Relaxed structures from a DFT study of Mo at the Σ9 (114)[1-10] symmetric tilt grain boundary in fcc Ir

They can include metastable forms and reference structures, such as a clean host or a free molecule. Learned potentials proposed many of the starting structures, and made any amorphous part.

A slab (Ir199Mo), relaxed in r2SCAN with the first 36 atoms held:
200
Lattice="10.8752 0 0 5.4376 11.5349 0 0 0 35.73" pbc="T T F"
Ir 2.04 4.224 15.573
Ir 4.759 4.224 15.573
Ir 7.477 4.224 15.573
Ir 10.196 4.224 15.573
Ir 6.118 8.422 16.151
Ir 8.837 8.422 16.151
Ir 11.555 8.422 16.151
Ir 14.274 8.422 16.151
Ir 2.04 1.862 16.715
Ir 4.759 1.862 16.715
Ir 7.477 1.862 16.715
Ir 10.196 1.862 16.715
Ir 4.759 6.303 17.214
Ir 7.477 6.303 17.214
Ir 10.196 6.303 17.214
Ir 12.915 6.303 17.214
Ir 4.759 9.906 17.844
Ir 7.477 9.906 17.844
Ir 10.196 9.906 17.844
Ir 12.915 9.906 17.844
Ir 3.399 4.138 17.882
Ir 6.118 4.138 17.882
Ir 8.837 4.138 17.882
Ir 11.555 4.138 17.882
Ir 0.68 0.536 18.513
Ir 3.399 0.536 18.513
Ir 6.118 0.536 18.513
Ir 8.837 0.536 18.513
Ir 6.118 7.629 19.012
Ir 8.837 7.629 19.012
Ir 11.555 7.629 19.012
Ir 14.274 7.629 19.012
Ir 2.04 2.655 19.575
Ir 4.759 2.655 19.575
Ir 7.477 2.655 19.575
Ir 10.196 2.655 19.575
Ir 3.401 1.842 6.499
Ir 6.119 1.842 6.499
Ir 8.838 1.842 6.499
Ir 11.556 1.842 6.499
Ir 7.479 11.047 7.016
Ir 10.198 11.046 7.015
Ir 12.917 11.047 7.016
Ir 15.636 11.046 7.015
Ir 2.041 4.011 7.608
Ir 4.76 4.011 7.608
Ir 7.479 4.011 7.608
Ir 10.197 4.011 7.608
Ir 6.119 8.862 7.997
Ir 8.838 8.862 7.997
Ir 11.556 8.862 7.997
Ir 14.275 8.862 7.997
Ir 2.04 1.547 8.662
Ir 4.759 1.547 8.662
Ir 7.478 1.547 8.662
Ir 10.197 1.547 8.662
Ir 3.401 6.059 8.78
Ir 6.12 6.059 8.78
Ir 8.838 6.059 8.78
Ir 11.557 6.059 8.78
Ir 7.478 10.556 9.517
Ir 10.197 10.556 9.517
Ir 12.916 10.556 9.517
Ir 15.635 10.556 9.517
Ir 3.399 3.507 9.859
Ir 6.118 3.507 9.859
Ir 8.837 3.507 9.859
Ir 11.556 3.507 9.859
Ir 4.758 7.958 10.163
Ir 7.477 7.958 10.163
Ir 10.196 7.958 10.163
Ir 12.915 7.958 10.163
Ir 0.681 0.902 10.874
Ir 3.4 0.902 10.874
Ir 6.119 0.902 10.874
Ir 8.838 0.902 10.874
Ir 4.758 5.462 11.094
Ir 7.477 5.462 11.094
Ir 10.196 5.462 11.094
Ir 12.915 5.462 11.094
Ir 6.118 9.915 11.723
Ir 8.837 9.915 11.723
Ir 11.556 9.915 11.723
Ir 14.275 9.915 11.723
Ir 2.04 2.855 12.108
Ir 4.759 2.855 12.108
Ir 7.478 2.855 12.109
Ir 10.197 2.855 12.109
Ir 6.118 7.391 12.468
Ir 8.837 7.39 12.468
Ir 11.556 7.39 12.469
Ir 14.275 7.39 12.469
Ir 2.04 0.29 13.167
Ir 4.759 0.29 13.167
Ir 7.478 0.29 13.168
Ir 10.197 0.29 13.167
Ir 3.399 4.8 13.339
Ir 6.118 4.801 13.339
Ir 8.837 4.801 13.339
Ir 11.555 4.8 13.339
Ir 4.759 9.324 14.005
Ir 7.478 9.324 14.005
Ir 10.197 9.324 14.005
Ir 12.915 9.324 14.005
Ir 3.399 2.228 14.401
Ir 6.118 2.228 14.401
Ir 8.837 2.228 14.401
Ir 11.556 2.228 14.401
Ir 4.759 6.699 14.641
Ir 7.477 6.699 14.641
Ir 10.196 6.699 14.641
Ir 12.915 6.699 14.642
Ir 6.117 11.208 15.567
Ir 8.837 11.208 15.567
Ir 11.555 11.209 15.566
Ir 14.274 11.209 15.566
Ir 11.557 9.989 20.149
Ir 14.272 9.989 20.149
Ir 4.757 5.44 20.157
Ir 7.477 5.44 20.157
Ir 10.196 5.439 20.157
Ir 12.914 5.436 20.156
Ir 6.12 9.987 20.155
Ir 8.834 9.987 20.155
Ir 0.683 0.928 21.089
Ir 3.397 0.928 21.09
Ir 6.118 0.932 21.087
Ir 8.837 0.932 21.086
Ir 4.761 7.994 21.327
Ir 7.478 7.995 21.334
Ir 10.194 7.994 21.327
Ir 12.915 7.992 21.324
Ir 3.398 3.55 21.726
Ir 6.119 3.555 21.716
Ir 8.836 3.555 21.716
Ir 11.557 3.55 21.726
Ir 7.477 10.571 22.396
Ir 10.207 10.554 22.363
Ir 12.915 10.563 22.383
Ir 15.623 10.554 22.363
Ir 3.4 6.056 22.556
Ir 6.118 6.056 22.558
Ir 8.838 6.056 22.558
Ir 11.557 6.056 22.556
Ir 2.041 1.628 23.262
Ir 4.754 1.619 23.262
Ir 7.478 1.618 23.261
Ir 10.202 1.618 23.262
Ir 6.122 8.629 23.628
Ir 8.835 8.629 23.628
Ir 11.554 8.624 23.621
Ir 14.277 8.624 23.621
Ir 2.04 4.147 24.007
Ir 7.478 4.136 24.001
Ir 4.767 4.16 23.988
Ir 10.189 4.16 23.988
Ir 11.552 11.222 24.62
Ir 14.278 11.222 24.62
Ir 6.134 11.242 24.669
Ir 8.822 11.241 24.669
Ir 7.478 6.649 24.843
Ir 4.761 6.672 24.854
Ir 10.196 6.672 24.854
Ir 12.916 6.668 24.853
Ir 3.393 2.183 25.589
Ir 6.115 2.182 25.563
Ir 8.84 2.182 25.563
Ir 11.562 2.184 25.588
Ir 4.76 9.274 25.879
Ir 7.478 9.292 25.896
Ir 10.197 9.273 25.879
Ir 12.916 9.277 25.871
Ir 3.405 4.789 26.204
Ir 6.12 4.778 26.202
Ir 8.838 4.777 26.203
Ir 11.553 4.789 26.203
Mo 2.041 0.267 26.923
Ir 4.751 0.277 26.949
Ir 10.207 0.277 26.949
Ir 7.479 0.288 26.959
Ir 6.122 7.298 27.061
Ir 8.834 7.298 27.061
Ir 11.554 7.318 27.07
Ir 14.278 7.318 27.07
Ir 2.041 3.127 27.735
Ir 4.753 3.092 27.731
Ir 7.478 3.075 27.722
Ir 10.204 3.092 27.731
Ir 6.109 9.76 28.133
Ir 8.848 9.761 28.133
Ir 11.558 9.778 28.123
Ir 14.275 9.778 28.124
Ir 3.407 5.281 28.717
Ir 6.125 5.265 28.703
Ir 8.834 5.266 28.703
Ir 11.551 5.28 28.717
Ir 4.76 7.566 29.238
Ir 7.478 7.629 29.229
Ir 10.199 7.566 29.238
Ir 12.916 7.588 29.233

A slab (Ir199Mo), relaxed in r2SCAN with the first 36 atoms held:
200
Lattice="10.8752 0 0 5.4376 11.5349 0 0 0 35.73" pbc="T T F"
Ir 2.04 4.224 15.573
Ir 4.759 4.224 15.573
Ir 7.477 4.224 15.573
Ir 10.196 4.224 15.573
Ir 6.118 8.422 16.151
Ir 8.837 8.422 16.151
Ir 11.555 8.422 16.151
Ir 14.274 8.422 16.151
Ir 2.04 1.862 16.715
Ir 4.759 1.862 16.715
Ir 7.477 1.862 16.715
Ir 10.196 1.862 16.715
Ir 4.759 6.303 17.214
Ir 7.477 6.303 17.214
Ir 10.196 6.303 17.214
Ir 12.915 6.303 17.214
Ir 4.759 9.906 17.844
Ir 7.477 9.906 17.844
Ir 10.196 9.906 17.844
Ir 12.915 9.906 17.844
Ir 3.399 4.138 17.882
Ir 6.118 4.138 17.882
Ir 8.837 4.138 17.882
Ir 11.555 4.138 17.882
Ir 0.68 0.536 18.513
Ir 3.399 0.536 18.513
Ir 6.118 0.536 18.513
Ir 8.837 0.536 18.513
Ir 6.118 7.629 19.012
Ir 8.837 7.629 19.012
Ir 11.555 7.629 19.012
Ir 14.274 7.629 19.012
Ir 2.04 2.655 19.575
Ir 4.759 2.655 19.575
Ir 7.477 2.655 19.575
Ir 10.196 2.655 19.575
Ir 3.401 1.842 6.499
Ir 6.12 1.842 6.499
Ir 8.839 1.842 6.499
Ir 11.557 1.842 6.499
Ir 7.48 11.047 7.016
Ir 10.199 11.047 7.015
Ir 12.918 11.047 7.016
Ir 15.637 11.046 7.015
Ir 2.042 4.01 7.608
Ir 4.76 4.01 7.608
Ir 7.479 4.01 7.608
Ir 10.198 4.01 7.608
Ir 6.12 8.862 7.997
Ir 8.838 8.862 7.997
Ir 11.557 8.862 7.997
Ir 14.276 8.862 7.997
Ir 2.041 1.547 8.662
Ir 4.76 1.547 8.662
Ir 7.478 1.547 8.662
Ir 10.197 1.547 8.662
Ir 3.402 6.059 8.78
Ir 6.12 6.059 8.78
Ir 8.839 6.059 8.78
Ir 11.558 6.059 8.78
Ir 7.479 10.555 9.517
Ir 10.198 10.555 9.517
Ir 12.917 10.555 9.517
Ir 15.635 10.555 9.517
Ir 3.4 3.507 9.859
Ir 6.119 3.507 9.859
Ir 8.838 3.507 9.859
Ir 11.557 3.507 9.859
Ir 4.759 7.958 10.163
Ir 7.478 7.958 10.162
Ir 10.197 7.958 10.163
Ir 12.915 7.958 10.163
Ir 0.682 0.902 10.874
Ir 3.4 0.902 10.874
Ir 6.119 0.902 10.874
Ir 8.838 0.902 10.874
Ir 4.759 5.462 11.094
Ir 7.478 5.462 11.094
Ir 10.196 5.462 11.094
Ir 12.915 5.462 11.094
Ir 6.119 9.915 11.723
Ir 8.838 9.915 11.723
Ir 11.556 9.915 11.723
Ir 14.275 9.915 11.723
Ir 2.041 2.855 12.109
Ir 4.759 2.855 12.109
Ir 7.478 2.855 12.109
Ir 10.197 2.855 12.109
Ir 6.119 7.39 12.468
Ir 8.837 7.39 12.468
Ir 11.556 7.39 12.468
Ir 14.275 7.39 12.468
Ir 2.041 0.29 13.168
Ir 4.76 0.29 13.167
Ir 7.479 0.289 13.167
Ir 10.197 0.29 13.167
Ir 3.399 4.8 13.339
Ir 6.118 4.8 13.339
Ir 8.837 4.8 13.339
Ir 11.556 4.8 13.339
Ir 4.759 9.324 14.005
Ir 7.478 9.323 14.005
Ir 10.197 9.324 14.005
Ir 12.916 9.323 14.005
Ir 3.4 2.228 14.401
Ir 6.118 2.228 14.401
Ir 8.837 2.228 14.401
Ir 11.556 2.228 14.401
Ir 4.759 6.699 14.641
Ir 7.478 6.699 14.641
Ir 10.197 6.699 14.641
Ir 12.915 6.699 14.641
Ir 6.117 11.207 15.567
Ir 8.836 11.207 15.567
Ir 11.555 11.208 15.565
Ir 14.274 11.207 15.566
Ir 7.476 5.439 20.148
Ir 4.758 5.439 20.162
Ir 10.194 5.438 20.162
Ir 12.914 5.439 20.161
Ir 6.118 9.986 20.154
Ir 8.835 9.986 20.155
Ir 11.554 9.986 20.154
Ir 14.275 9.986 20.154
Ir 0.682 0.929 21.083
Ir 3.397 0.929 21.083
Ir 6.113 0.929 21.082
Ir 8.841 0.929 21.082
Ir 4.758 7.99 21.325
Ir 7.477 7.992 21.324
Ir 10.197 7.991 21.325
Ir 12.915 7.993 21.326
Ir 3.4 3.551 21.726
Ir 6.118 3.554 21.723
Ir 8.837 3.555 21.723
Ir 11.556 3.551 21.726
Ir 7.477 10.562 22.397
Ir 10.195 10.568 22.387
Ir 12.914 10.567 22.385
Ir 15.634 10.568 22.387
Ir 3.399 6.053 22.562
Ir 6.118 6.052 22.557
Ir 8.837 6.052 22.557
Ir 11.556 6.053 22.562
Ir 4.766 1.622 23.241
Ir 10.188 1.622 23.241
Ir 2.04 1.621 23.26
Ir 7.477 1.619 23.255
Ir 6.115 8.621 23.614
Ir 8.839 8.62 23.613
Ir 11.559 8.621 23.619
Ir 14.272 8.621 23.619
Ir 2.04 4.146 24
Ir 4.753 4.144 24.015
Ir 7.478 4.148 24.008
Ir 10.201 4.144 24.014
Ir 6.122 11.232 24.639
Ir 8.832 11.231 24.639
Ir 11.552 11.23 24.636
Ir 14.277 11.23 24.636
Ir 4.769 6.684 24.842
Ir 10.187 6.684 24.842
Ir 7.478 6.665 24.85
Ir 12.915 6.663 24.855
Ir 3.39 2.192 25.598
Ir 6.112 2.196 25.551
Ir 8.841 2.196 25.552
Ir 11.563 2.193 25.598
Ir 7.478 9.25 25.85
Ir 4.761 9.273 25.865
Ir 10.193 9.273 25.865
Ir 12.915 9.273 25.871
Ir 3.371 4.768 26.232
Ir 6.108 4.793 26.206
Ir 8.848 4.793 26.206
Ir 11.585 4.768 26.233
Ir 7.479 0.299 26.939
Ir 2.041 0.323 26.985
Ir 4.759 0.296 26.955
Ir 10.198 0.296 26.955
Ir 6.117 7.309 27.065
Ir 8.838 7.309 27.065
Ir 11.552 7.306 27.059
Ir 14.277 7.306 27.059
Mo 2.04 3.03 27.728
Ir 4.777 3.092 27.733
Ir 7.477 3.094 27.73
Ir 10.178 3.092 27.733
Ir 6.118 9.777 28.117
Ir 8.838 9.777 28.117
Ir 11.558 9.783 28.112
Ir 14.273 9.783 28.112
Ir 3.391 5.277 28.727
Ir 6.108 5.276 28.707
Ir 8.848 5.276 28.708
Ir 11.564 5.277 28.728
Ir 4.765 7.645 29.222
Ir 7.478 7.636 29.223
Ir 10.19 7.645 29.222
Ir 12.915 7.587 29.23

A slab (Ir199Mo), relaxed in r2SCAN with the first 36 atoms held:
200
Lattice="10.8752 0 0 5.4376 11.5349 0 0 0 35.73" pbc="T T F"
Ir 2.04 4.224 15.573
Ir 4.759 4.224 15.573
Ir 7.477 4.224 15.573
Ir 10.196 4.224 15.573
Ir 6.118 8.422 16.151
Ir 8.837 8.422 16.151
Ir 11.555 8.422 16.151
Ir 14.274 8.422 16.151
Ir 2.04 1.862 16.715
Ir 4.759 1.862 16.715
Ir 7.477 1.862 16.715
Ir 10.196 1.862 16.715
Ir 4.759 6.303 17.214
Ir 7.477 6.303 17.214
Ir 10.196 6.303 17.214
Ir 12.915 6.303 17.214
Ir 4.759 9.906 17.844
Ir 7.477 9.906 17.844
Ir 10.196 9.906 17.844
Ir 12.915 9.906 17.844
Ir 3.399 4.138 17.882
Ir 6.118 4.138 17.882
Ir 8.837 4.138 17.882
Ir 11.555 4.138 17.882
Ir 0.68 0.536 18.513
Ir 3.399 0.536 18.513
Ir 6.118 0.536 18.513
Ir 8.837 0.536 18.513
Ir 6.118 7.629 19.012
Ir 8.837 7.629 19.012
Ir 11.555 7.629 19.012
Ir 14.274 7.629 19.012
Ir 2.04 2.655 19.575
Ir 4.759 2.655 19.575
Ir 7.477 2.655 19.575
Ir 10.196 2.655 19.575
Ir 3.4 1.842 6.499
Ir 6.119 1.842 6.499
Ir 8.838 1.842 6.5
Ir 11.557 1.842 6.5
Ir 7.479 11.046 7.016
Ir 10.198 11.046 7.016
Ir 12.917 11.046 7.016
Ir 15.635 11.046 7.016
Ir 2.041 4.01 7.608
Ir 4.76 4.01 7.608
Ir 7.479 4.01 7.608
Ir 10.197 4.01 7.608
Ir 6.119 8.862 7.997
Ir 8.838 8.862 7.997
Ir 11.557 8.862 7.997
Ir 14.275 8.862 7.997
Ir 2.04 1.547 8.662
Ir 4.759 1.547 8.662
Ir 7.478 1.547 8.662
Ir 10.197 1.547 8.662
Ir 3.401 6.059 8.78
Ir 6.12 6.059 8.78
Ir 8.839 6.059 8.78
Ir 11.557 6.059 8.78
Ir 7.478 10.556 9.517
Ir 10.197 10.555 9.517
Ir 12.916 10.555 9.517
Ir 15.635 10.556 9.517
Ir 3.4 3.507 9.859
Ir 6.118 3.507 9.859
Ir 8.837 3.507 9.859
Ir 11.556 3.507 9.859
Ir 4.758 7.958 10.163
Ir 7.477 7.958 10.163
Ir 10.196 7.958 10.163
Ir 12.915 7.958 10.163
Ir 0.681 0.902 10.875
Ir 3.4 0.902 10.874
Ir 6.119 0.902 10.874
Ir 8.837 0.902 10.874
Ir 4.758 5.462 11.094
Ir 7.477 5.462 11.094
Ir 10.196 5.462 11.094
Ir 12.915 5.462 11.094
Ir 6.118 9.915 11.723
Ir 8.837 9.915 11.723
Ir 11.556 9.915 11.723
Ir 14.275 9.915 11.723
Ir 2.04 2.855 12.109
Ir 4.759 2.855 12.109
Ir 7.478 2.855 12.109
Ir 10.197 2.855 12.109
Ir 6.118 7.39 12.469
Ir 8.837 7.39 12.468
Ir 11.556 7.39 12.469
Ir 14.275 7.39 12.469
Ir 2.041 0.29 13.168
Ir 4.759 0.29 13.168
Ir 7.478 0.29 13.168
Ir 10.197 0.29 13.168
Ir 3.399 4.8 13.339
Ir 6.118 4.8 13.339
Ir 8.837 4.8 13.339
Ir 11.555 4.8 13.339
Ir 4.759 9.324 14.005
Ir 7.478 9.324 14.005
Ir 10.197 9.323 14.005
Ir 12.915 9.323 14.005
Ir 3.4 2.228 14.402
Ir 6.118 2.228 14.401
Ir 8.837 2.228 14.402
Ir 11.556 2.228 14.401
Ir 4.759 6.699 14.642
Ir 7.478 6.699 14.642
Ir 10.196 6.699 14.641
Ir 12.915 6.699 14.641
Ir 6.117 11.207 15.568
Ir 8.836 11.207 15.568
Ir 11.555 11.207 15.57
Ir 14.274 11.207 15.567
Ir 4.757 5.436 20.154
Ir 7.478 5.437 20.156
Ir 10.197 5.441 20.159
Ir 12.913 5.441 20.16
Ir 6.118 9.988 20.153
Ir 8.836 9.988 20.154
Ir 11.555 9.986 20.155
Ir 14.274 9.988 20.154
Ir 0.68 0.928 21.081
Ir 3.4 0.929 21.085
Ir 6.118 0.928 21.084
Ir 8.836 0.929 21.085
Ir 4.76 7.993 21.323
Ir 7.477 7.993 21.323
Ir 10.198 7.994 21.329
Ir 12.913 7.994 21.328
Ir 3.4 3.554 21.718
Ir 6.118 3.555 21.722
Ir 8.837 3.554 21.718
Ir 11.556 3.558 21.719
Ir 7.476 10.568 22.389
Ir 10.198 10.566 22.392
Ir 12.913 10.567 22.392
Ir 15.635 10.568 22.389
Ir 3.397 6.056 22.56
Ir 6.119 6.052 22.562
Ir 8.841 6.055 22.56
Ir 11.556 6.057 22.57
Ir 2.039 1.623 23.252
Ir 4.758 1.621 23.258
Ir 7.479 1.621 23.258
Ir 10.198 1.623 23.252
Ir 6.119 8.619 23.615
Ir 8.827 8.608 23.594
Ir 11.556 8.628 23.63
Ir 14.286 8.608 23.594
Ir 2.046 4.149 24
Ir 4.759 4.148 24.001
Ir 7.478 4.148 24.001
Ir 10.191 4.149 24
Ir 6.118 11.233 24.643
Ir 8.836 11.227 24.63
Ir 11.556 11.233 24.638
Ir 14.276 11.226 24.63
Ir 4.754 6.675 24.858
Ir 7.484 6.676 24.858
Ir 10.204 6.673 24.864
Ir 12.909 6.673 24.864
Ir 3.389 2.204 25.545
Ir 8.848 2.205 25.544
Ir 6.118 2.19 25.576
Ir 11.556 2.172 25.567
Ir 4.755 9.268 25.854
Ir 7.482 9.268 25.854
Ir 10.208 9.305 25.916
Ir 12.905 9.305 25.916
Ir 11.557 4.743 26.195
Ir 3.398 4.792 26.204
Ir 6.119 4.79 26.205
Ir 8.841 4.792 26.204
Ir 2.053 0.279 26.949
Ir 4.779 0.3 26.945
Ir 7.462 0.301 26.944
Ir 10.188 0.28 26.949
Ir 6.119 7.32 27.068
Ir 8.847 7.32 27.072
Ir 11.556 7.335 27.086
Ir 14.266 7.32 27.072
Ir 2.044 3.09 27.724
Ir 4.754 3.105 27.732
Ir 7.484 3.105 27.732
Ir 10.194 3.09 27.724
Mo 11.557 9.713 28.127
Ir 6.119 9.776 28.125
Ir 8.83 9.771 28.139
Ir 14.284 9.771 28.139
Ir 3.407 5.271 28.702
Ir 6.12 5.277 28.708
Ir 8.833 5.27 28.702
Ir 11.557 5.307 28.7
Ir 4.765 7.619 29.235
Ir 7.474 7.619 29.235
Ir 10.202 7.629 29.259
Ir 12.911 7.629 29.258
